Computed values

compound & symmetry & case & functional & remark & result & measured \\
\hline
I6 Li2 Ti1 & P-31m & - & r2SCAN-L & - & directional harmonic mean hole mass ⟨1/mh*⟩⁻¹ 0.707 mₑ & - \\
Se & C2/c & +0.5% biaxial strain in the (001) plane & rev-vdW-DF2 & - & directional harmonic mean hole mass ⟨1/mh*⟩⁻¹ 0.939 mₑ; strain energy per atom 0.088 meV/atom; mean in-plane stress σ∥ (positive = tensile) 0.153 GPa & unstrained Se (trigonal, P3121): hole mass 1.4 m_e (density-of-states) \\
γ-TeO2 & - & [010], [100] shear strain component = +2.25% & DFT-r2SCAN & - & directional harmonic mean hole mass ⟨1/mh*⟩⁻¹ 3.596 mₑ; strain energy per atom 0.713 meV/atom; shear stress 0.640 GPa & - \\
Cs2 Hf1 K2 S4 & C222 & - & DFT-HSE06 & doubtful & directional harmonic mean hole mass ⟨1/mh*⟩⁻¹ 6.328 mₑ & - \\